DFT results

| compound | system | theory | remark | result |
|---|---|---|---|---|
| bare amorphous Al2O3 substrate | surface Al atom (bonded to 5 O; 2.5 Å below the adsorbate-free surface's top heavy atom) beside reacted ZnEt2 (split into C2H5Zn (on O) and C2H5 (on Al)), adsorbate coverage of 0.90 per nm² | r2SCAN ΔSCF on r2SCAN+rVV10 geometries | its lab check passed, but had no case like this; one small patch, and a learned potential made the glass; other products may be lower | Al 2p3/2 relative binding energy (substrate line set to zero) 0.50 eV; Al 2p3/2 CLS in the initial-state approximation, relative to the substrate peak 0.40 eV; core-hole screening contribution to the Al 2p3/2 BE shift relative to the substrate signal 0.10 eV |
| α-cristobalite SiO2(101) surface with 4.9 single silanol groups per nm² | Al atom (in C3H11AlNO3; bonded to H, O and N, and to O of the surface) of the adsorbed product of the step O-AlH2(NMe3)* + O3 → O-AlH(NMe3)(OOOH)* (earlier: AlH3(NMe3) binds at O-H and loses H as H2), adsorbate coverage of 0.61 per nm² | HSE06 ΔSCF on r2SCAN+rVV10 geometries | not checked against measurements; the product may have lower forms | core-level Al 2p3/2 binding-energy shift (relative to Al bonded to 3 H and N in gaseous AlH3(NMe3)) 1.56 eV |
| AlN(0001) with 3/4 ML of F (1 ML = one per top-layer Al atom) | surface Al atom (bonded to F and 3 N; 1.7 Å below the adsorbate-free surface's top heavy atom; one of 3 alike) beside intact adsorbed AlMe3, adsorbate coverage of 1.00 per nm² | PBEsol ΔSCF on r2SCAN+rVV10 geometries | its lab check passed, but had no case like this; the slab has an unscreened polarization field; the slab's own field lowers the top's lines by roughly 0.55 eV against the substrate's; a bond of the surface opens | Al 2p3/2 relative binding energy (substrate line set to zero) -0.31 eV |
| bare NiAl(110) surface | surface Al atom (bonded to 6 Ni and 2 Al, and to Cl of the adsorbate; 0.1 Å above the adsorbate-free surface's top heavy atom; one of 4 alike) beside intact adsorbed NbCl5, adsorbate coverage of 1.08 per nm² | r2SCAN ΔSCF on r2SCAN+rVV10 geometries | its lab check passed, but had no case like this | Al 2p3/2 relative binding energy (substrate line set to zero) 0.38 eV; Al 2p3/2 CLS in the initial-state approximation, relative to the substrate peak 0.49 eV; core-hole screening contribution to the Al 2p3/2 BE shift relative to the substrate signal -0.11 eV |
| β-Si3N4 (10-10) with surface densities of 4.5 nm⁻² for NH2 and 4.5 nm⁻² for NH | Al atom (bonded to 3 Cl, and to 2 N of the surface) of intact adsorbed AlCl3, adsorbate coverage of 0.76 per nm² | HSE06 ΔSCF on r2SCAN+rVV10 geometries | not checked against measurements | shift in Al 2p3/2 core ionisation energy relative to aluminum attached to 3 Cl in AlCl3 gas -3.88 eV |
| hydroxylated hexagonal La2O3(0001) (10.0 OH/nm²) | Al atom (in AlClHO; bonded to O and Cl, and to 2 O of the surface) of the adsorbed product of the step O-AlCl2* + H2O → O-AlCl(OH)* + HCl (earlier: AlCl3 monomer binds at O-H and loses Cl as HCl), adsorbate coverage of 0.83 per nm² | HSE06 ΔSCF on r2SCAN+rVV10 geometries | not checked against measurements; one of several forms of this termination; the surface is metastable, as it has a lower form; the product may have lower forms; a little less sure, as it converged slowly | shift in Al 2p3/2 core ionisation energy relative to aluminum attached to 3 Cl in AlCl3 gas -5.20 eV |
| HfO2 (amorphous, 6.7 surface OH per nm²) | Al atom (in CH4AlO; bonded to O and C, and to 2 O of the surface) of the adsorbed product of the step O-AlMe2* + H2O → O-AlMe(OH)* + CH4 (earlier: AlMe3 monomer binds at O-H and loses Me as CH4), adsorbate coverage of 0.84 per nm² | HSE06 ΔSCF on r2SCAN+rVV10 geometries | not checked against measurements; one small patch, and a learned potential made the glass; the product may have lower forms | core-level shift (CLS) of Al 2p3/2 relative to aluminum coordinated to 3 C in the free AlMe3 molecule -1.03 eV |
| pristine Si0.5Ge0.5(100) with buckled dimers in a p(2×2) arrangement | Al atom (in C4H10AlO; bonded to O and C, and to Ge of the surface) of reacted AlMe2(OiPr) (split into C4H10AlO (on Ge and Si) and CH3 (on Si)), adsorbate coverage of 0.82 per nm² | HSE06 ΔSCF on r2SCAN+rVV10 geometries | not checked against measurements; one random arrangement of the alloy; other products may be lower | ΔE_b(Al 2p3/2) relative to the Al site with bonds to O and 2 C in an isolated Me2Al(OiPr) molecule -0.31 eV |
| bare Cu(111) | Al atom (bonded to C, and to 3 Cu of the surface) of intact adsorbed AlMe, coverage 1.14 per nm² | RPBE ΔSCF on r2SCAN+rVV10 geometries | not checked against measurements | core-level Al 2p3/2 binding-energy shift (relative to Al bonded to C in gaseous AlMe, after adding the adsorbate-free surface's work function) -3.40 eV |
| uncovered (111) face of aluminum | Al atom (in C2H6Al; bonded to 2 C, and to Al of the surface) of the adsorbed product of the step AlMe3 → AlMe2* + Me*, adsorbate coverage of 0.91 per nm² | RPBE ΔSCF on r2SCAN+rVV10 geometries | not checked against measurements; the product may have lower forms | core-level Al 2p3/2 binding-energy shift (relative to Al bonded to 3 C in gaseous AlMe3, after adding the adsorbate-free surface's work function) -2.77 eV |
| bare monoclinic ZrO2(-111) | Al atom (bonded to 3 C, and to O of the surface) of intact adsorbed AlEt3, coverage 0.75 per nm² | r2SCAN ΔSCF on r2SCAN+rVV10 geometries | not checked against measurements | Al 2p3/2 core-level shift relative to Al bonded to 3 C in gas-phase AlEt3 -1.72 eV; initial-state part of the Al 2p3/2 shift (relative to Al bonded to 3 C in gaseous AlEt3) -0.38 eV; final-state (screening) part of the Al 2p3/2 shift (relative to Al bonded to 3 C in gaseous AlEt3) -1.34 eV |
| clean anatase TiO2(101) surface | Al atom (bonded to 3 C, and to O of the surface) of intact adsorbed AlMe3, adsorbate coverage of 0.86 per nm² | PBEsol ΔSCF on r2SCAN+rVV10 geometries | not checked against measurements | core-level shift (CLS) of Al 2p3/2 relative to aluminum coordinated to 3 C in the free AlMe3 molecule -1.63 eV |
| bare RuAl(110) | surface Al atom (bonded to 6 Ru and 2 Al, and to C and Pt of the adsorbate; 0.2 Å above the adsorbate-free surface's top heavy atom) beside intact adsorbed Pt(MeCp)Me3, coverage 1.00 per nm² | RPBE ΔSCF on r2SCAN+rVV10 geometries | its lab check passed, but had no case like this; partly dissociated, with a bond stretched by over 18%; at best metastable, as a reacted form is lower | Al 2p3/2 relative binding energy (substrate line set to zero) 0.83 eV |